{"formula": "Si3Ge (space group P-4m2) with 12.5% of the Ge atoms replaced by Sn (1.5×10²¹ cm⁻³)", "case": "ordered alloy supercell, periodic charge-neutral doping, pristine r2SCAN lattice constants, SOC not included", "xc": "TASK on r2SCAN geometries", "remark": "the same calculation in HSE06 missed its lab check", "computed change in the band gap on doping (between the host-like band edges) [eV]": -0.087}
{"formula": "amorphous Ta2O5 with 4.7×10¹⁴ OH/cm²", "case": "reaction [C4H9S]* + Ru(EtCp)2 → EtCp* + [C4H9S]Ru(EtCp) (Ru(EtCp)2 = bis(ethylcyclopentadienyl)ruthenium) at a full inhibitor layer of butanethiol (bound by BuSH + OH* → C4H9S* + H2O; 3.1 per nm²), lateral cell area 1.27 nm², under 10 Pa of gas", "xc": "transition-state theory on HSE06-D3(BJ)//r2SCAN+rVV10", "remark": "not checked against measurements; from a constrained structure, not a true saddle; one patch of a glass that a learned potential made; the slab has a lower form; with estimated vibrations", "log10 of the rate constant of the reaction from the adsorbed state in s⁻¹ (250 °C)": -18.2}
{"formula": "pseudomorphic Ni on Au(100)", "xc": "r2SCAN+rVV10", "remark": "this method missed its lab check on wetting", "energy per atom to add monolayer 1 from the unstrained bulk metal (negative if it wets) [eV]": 0.94, "energy per atom to add monolayer 2 from the unstrained bulk metal [eV]": 0.06, "energy per atom to add monolayer 3 from the unstrained bulk metal [eV]": 0.10, "change in surface energy from the first monolayer, against the bulk metal [J/m²]": 1.79, "binding energy per atom of the first monolayer against free atoms (positive if bound) [eV]": 3.91, "energy per atom to bury the first monolayer under the substrate's top layer [eV]": -0.74}
{"formula": "β-Si3N4(0001) with 6.0 NH2 and 6.0 NH per nm²", "case": "band of the N-H stretch of weakly hydrogen-bonded NH2 bonded to Hf and Si (the higher in wavenumber of 2 such; one mode per cell) at the reacting site after the step N-HfCl3* + NH3 → N-HfCl2(NH2)* + HCl (earlier: HfCl4 binds at N-H and loses Cl as HCl), 1.5 nm² cell", "xc": "r2SCAN+rVV10", "remark": "not checked against measurements; the product may have lower forms", "infrared intensity (per cell, field normal to the surface) [km/mol]": 10}
{"formula": "Nb on Zr's site in free-standing monolayer 1T-ZrS2", "xc": "rev-vdW-DF2", "remark": "a lower bound, as the guest's own compounds aren't counted; not checked against measurements", "formation energy when neutral (Zr-rich, with Nb from bcc Nb) [eV]": 2.22, "formation energy when neutral (S-rich, with Nb from bcc Nb) [eV]": -2.48}
{"formula": "Si(100)-(2×1), with one H on each dimer atom", "case": "C atom (in CH3Zn; bonded to 3 H and Zn) of reacted ZnMe2 (split into CH3Zn (on Si) and CH3 (on Si)), coverage 0.85 per nm²", "xc": "r2SCAN on r2SCAN+rVV10 geometries", "remark": "other products may be lower", "Bader charge of C (ground state) [e]": -0.38}
{"formula": "low-density non-crystalline InGaZnO4 (mass density 4.75 g/cm³)", "case": "Ga atom (bonded to 4 O; 3.69 Å from the defect) at an O vacancy (charge +2; the missing O was bonded to 1 Ga and 2 Zn; nearest metals Ga at 2.5 Å, Zn at 2.8 Å, Zn at 2.9 Å, In at 3.0 Å and Ga at 3.7 Å)", "xc": "r2SCAN meta-GGA", "remark": "not checked against measurements; a learned potential made the glass; without the cell's charged background, about 0.2 eV higher per unit of positive charge; with the core hole its sign may differ", "initial-state Ga 1s binding-energy shift (relative to its element's mean in the defect-free film) [eV]": 1.01, "initial-state Ga 1s binding-energy shift (relative to the same atom without the defect) [eV]": 0.34}
{"formula": "[Ir(OH)5(H2O)]2- (solvent: water)", "case": "octahedral coordination, spin singlet", "xc": "ωB97M-V/SMD//B3LYP-D4 with 12 explicit outer waters", "mean total intrinsic atomic orbital charge on the outer waters [e]": -0.89}
{"formula": "wurtzite AlN alloyed with In at 8.33% of the cation sites", "case": "no applied stress, one SQS realization with cell contents Al44In4N48", "xc": "DFT-LDA", "remark": "not checked against measurements", "lattice constant a [Å]": 3.121, "lattice constant c [Å]": 5.008}
{"formula": "gas-phase reaction SiMe3(SiH3) → SiMe3 + SiH3", "xc": "a collision-limit estimate on ωB97M-V//PBE0-D3(BJ)", "remark": "not checked against measurements", "log10 of an upper bound on the high-pressure rate constant in s⁻¹ (200 °C)": -18.3, "log10 of an upper bound on the high-pressure rate constant in s⁻¹ (300 °C)": -11.9, "log10 of an upper bound on the high-pressure rate constant in s⁻¹ (400 °C)": -7.5}
{"formula": "AlMe3 adsorbed on fluorinated rutile GeO2(110), with 5.6 terminal F and 5.6 bridging F per nm²", "case": "coverage 0.93 per nm², reacted: split into AlCH3 (on F and O) and C2H6 (unbound), 2 Al-C bonds opened and 1 C-C bond formed", "xc": "rev-vdW-DF2//r2SCAN+rVV10", "remark": "not checked against measurements; electrons probably enter the slab's conduction band, so it's sensitive to the cell and method; depends on the slab's thickness", "reactive adsorption energy (against half a free Al2Me6 molecule) [eV]": -2.58}
{"formula": "tetragonal (P42/nmc) HfO2 with Nb on 3.12% of the cation sites and N on 1.56% of the anion sites", "case": "stress-free, one quasi-random Hf31NbO63N cell", "xc": "r2SCAN+rVV10", "remark": "this method missed its lab check", "energy relative to the polar Pca21 phase [meV per formula unit]": 75.4}
{"formula": "reaction MnBr(CO)2(g) + e⁻ → Mn(CO)2⁺(g) + Br⁻(g) + e⁻", "xc": "r2SCAN-D4//ωB97X-D3(BJ)", "remark": "not checked against measurements", "thermochemical threshold energy at 0 K [eV]": 7.14}
{"formula": "Cl substituting for Ni at the Σ9 (221)[1-10] symmetric tilt grain boundary in CsCl-type NiAl", "case": "one solute atom per 0.74 nm²", "xc": "DFT (PBEsol)", "remark": "not checked against measurements; the fracture surfaces are metastable; a lower, rearranged form isn't counted; the cut leaves faces that lie above the crystal's plain ones", "Rice-Wang change in the work of separation per solute atom (negative if embrittling) (solute left where the cleavage finds it) [eV]": -4.35}
{"formula": "Al(EtCp)Cl2 adsorbed on Al/Co-terminated CoAl(110)", "xc": "rev-vdW-DF2", "shortest bond from adsorbate Al to surface Co [Å]": 2.34, "shortest bond from adsorbate Al to surface Al [Å]": 2.62, "shortest bond from adsorbate C to surface Co [Å]": 2.07, "shortest bond from adsorbate C to surface Al [Å]": 2.27, "shortest bond from adsorbate Cl to surface Co [Å]": 2.36, "longest C-C bond length within the adsorbate [Å]": 1.53}
{"formula": "amorphous In-Ga-Zn-O (In:Ga:Zn = 4:2:3)", "case": "O atom (bonded to 1 In, 2 Ga and 1 Zn; 2.37 Å from the defect) at interstitial H (charge -1; as a hydroxyl; nearest metals Ga at 2.4 Å, Zn at 2.5 Å, Ga at 2.8 Å, Ga at 2.9 Å and In at 3.0 Å)", "xc": "r2SCAN meta-GGA", "remark": "not checked against measurements; a learned potential made the glass; it may ionize in a larger cell; metals trap two of the electrons, and in HSE06 such forms are almost never as stable as charge +1; includes a lasting rearrangement of the glass; without the cell's charged background, about 0.2 eV higher per unit of positive charge; with the core hole its sign may differ", "initial-state O 1s binding-energy shift (relative to its element's mean in the defect-free film) [eV]": -0.02, "initial-state O 1s binding-energy shift (relative to the same atom without the defect) [eV]": -0.30}
{"formula": "amorphous SiO2 with 4.1×10¹⁴ OH/cm²", "case": "reaction O-H* + HfCp(NMe2)3 → O-Hf(C5H5)(NMe2)2* + HNMe2 (HfCp(NMe2)3 = (cyclopentadienyl)tris(dimethylamido)hafnium) at a full inhibitor layer of pivalic acid (bound by tBuCOOH + OH* → C5H9O2* + H2O; 2.8 per nm²), 1.45 nm² supercell", "xc": "r2SCAN+rVV10", "remark": "a spectator ligand has slipped on or left its metal; one patch of a glass that a learned potential made; the slab has a lower form", "Bader charge of the reacting O atom at the transition state [e]": -1.59, "Bader charge of the reacting H atom at the transition state [e]": 0.46, "Bader charge of the reacting Hf atom at the transition state [e]": 2.45, "Bader charge of the reacting N atom at the transition state [e]": -1.17}
{"formula": "amorphous HfO2 with 6.7×10¹⁴ OH/cm²", "case": "(cyclopentadienyl)tris(dimethylamido)hafnium adsorbed on a full inhibitor layer of benzenethiol (bound by PhSH + OH* → C6H5S* + H2O; 4.2 per nm²), less one molecule per cell,, 1.19 nm² supercell", "xc": "ωB97M-V//r2SCAN+rVV10", "remark": "not checked against measurements; one patch of a glass that a learned potential made", "molecular adsorption energy (negative if bound) [eV]": -1.09}
{"formula": "tetragonal (P42/nmc) ZrO2 with N on 3.12% of the anion sites and H on 3.12% of the anion sites", "case": "no external stress, supercell composition Zr32O60N2H2", "xc": "r2SCAN+rVV10", "remark": "not checked against measurements", "Hill bulk modulus [GPa]": 194, "Hill shear modulus [GPa]": 78}
{"formula": "reaction Al(N(CH3)2)* → Al* + N(CH3)2* on Al-terminated θ-CuAl2(001)", "xc": "harmonic transition-state theory on RPBE//rev-vdW-DF2", "log10 of the forward rate constant in s⁻¹ (200 °C)": 8.3, "log10 of the forward rate constant in s⁻¹ (300 °C)": 9.2, "log10 of the forward rate constant in s⁻¹ (400 °C)": 9.8, "log10 of the backward rate constant in s⁻¹ (300 °C, per site at unit coverages)": 8.2}
{"formula": "OH adlayer on the Si-terminated PtSi(011) surface (axes b < a < c)", "case": "surface cell area 1.58 nm²", "xc": "optB88-vdW//rev-vdW-DF2", "remark": "not checked against measurements; the surface itself rearranges; lies above a mixture of thinner and denser layers in rev-vdW-DF2; may be far too high, as forms that rebuild the surface were set aside", "mean formation energy per adsorbate (10.8 per nm², against H2O(g) and H2(g)) [eV]": -1.02, "mean formation energy per adsorbate (12.0 per nm², against H2O(g) and H2(g)) [eV]": -0.95}
{"formula": "NO adsorbed on Mo(321)", "case": "surface cell area 1.11 nm²", "xc": "rev-vdW-DF2", "remark": "the surface itself rearranges; lies above a mixture of thinner and denser layers in rev-vdW-DF2", "mean adsorption energy per adsorbate (negative if bound) (14.4 per nm²) [eV]": -2.88}
{"formula": "one Ni atom replacing one Si atom 4.4 Å under the Si-terminated (112) face of MoSi2 in its tetragonal form", "xc": "BEEF-vdW on rescaled rev-vdW-DF2 geometries", "remark": "the same calculation in rev-vdW-DF2 missed its lab check on pure metals", "substitution energy (Ni taken from ferromagnetic solid Ni, Si returned to solid Si) [eV]": 1.75}
{"formula": "the aqueous cleavage of the Si-O bond of SiF3-OSi(OSiH3)3 (a cluster model of SiO2) by F⁻", "case": "3 further explicit waters, etchant at 1 mol/L, associative path", "xc": "PBE0-D3(BJ)/SMD//B3LYP-D4", "remark": "this method missed its lab check", "Gibbs energy barrier at 25 °C (largest rise from the reactants or any minimum reached first) [kJ/mol]": 39.5, "log10 of the Eyring rate per bond in s⁻¹ (25 °C, 1 mol/L of etchant)": 5.9}
{"formula": "gas-phase dissociative ionization e⁻ + ZrCl3(acac) → ZrCl2(acac) + Cl⁺ + 2 e⁻", "case": "acac: acetylacetonato", "xc": "PBE0-D3(BJ)//ωB97X-D3(BJ)", "remark": "not checked against measurements", "thermochemical threshold energy at 0 K [eV]": 17.07}
{"formula": "4H-SiC", "sg": "P63mc", "case": "Cl on C's site next to interstitial O, in its lowest form at each charge", "xc": "r2SCAN meta-GGA", "remark": "not checked against measurements", "relaxation volume (charge 0) [Å³]": 19.2, "slope of the formation energy with tensile biaxial strain in the (001) plane (charge 0) [meV/%]": -497, "slope of the formation energy with tensile strain under uniaxial stress along [100] (charge 0, minimum over orientations) [meV/%]": -229, "slope of the formation energy with tensile strain under uniaxial stress along [100] (charge 0, maximum over orientations) [meV/%]": -139}
{"formula": "amorphous TiO2 with 4.1 OH per nm²", "case": "reaction butanal → C4H7O* + H* (as an enolate), 1.46 nm² cell, gas at 10 Pa", "xc": "transition-state theory on r2SCAN+rVV10", "remark": "this method missed its lab check on sticking probabilities; one patch of a glass that a learned potential made; with estimated vibrations", "log10 of the prefactor of the reaction from the adsorbed state in s⁻¹ (250 °C)": 12.1, "log10 of the rate constant of the reaction from the adsorbed state in s⁻¹ (250 °C)": 2.2}
{"formula": "amorphous In-Ga-Zn-O (In:Ga:Zn = 1:1:2)", "case": "Zn atom (bonded to 5 O at 1.93 to 2.32 Å), pristine, quenched model 6", "xc": "HSE06 on r2SCAN geometries", "remark": "such values missed their lab check; a learned potential made the glass", "quadrupole coupling C_Q of ⁶⁷Zn [MHz]": -24.0}
{"formula": "the gas-phase dissociation ZnCl(Me-amd) → Zn(Me-amd) + Cl", "case": "Me-amd: N,N'-dimethylacetamidinato", "xc": "B2GP-PLYP-D3(BJ)//ωB97X-D3(BJ)", "remark": "not checked against measurements", "bond dissociation energy at 0 K [eV]": 4.62}
{"formula": "gas-phase dissociative ionization e⁻ + HfCpMe → HfMe + Cp⁺ + 2 e⁻", "xc": "r2SCAN-D4//ωB97X-D3(BJ)", "remark": "not checked against measurements", "thermochemical threshold energy at 0 K [eV]": 12.56}
{"formula": "Ni2Al3(11-21) slab", "sg": "P-3m1", "case": "outer planes as cut: Al/Ni/Al/Al at depths of 0.0/0.3/0.7/1.2 Å, axes: 4.0 × 4.0 × 4.9 Å", "xc": "RPBE//rev-vdW-DF2", "remark": "not checked against measurements", "work function [eV]": 4.26}
{"formula": "monoclinic HfO2(010) between W(110) electrodes", "case": "model's 4 O atoms bonded to three Hf and one W in the monoclinic HfO2(010) in a stack", "xc": "PBEsol on r2SCAN geometries", "remark": "atoms' shifts narrowly missed their lab check; one small model of the interface; the shift's zero is unsure by a few tenths of an eV", "mean initial-state O 1s binding-energy shift (relative to the mean line 3 to 5.5 Å from the metal in the monoclinic HfO2(010)) [eV]": 0.37, "lowest initial-state O 1s binding-energy shift (relative to the mean line 3 to 5.5 Å from the metal in the monoclinic HfO2(010)) [eV]": 0.10, "highest initial-state O 1s binding-energy shift (relative to the mean line 3 to 5.5 Å from the metal in the monoclinic HfO2(010)) [eV]": 0.71}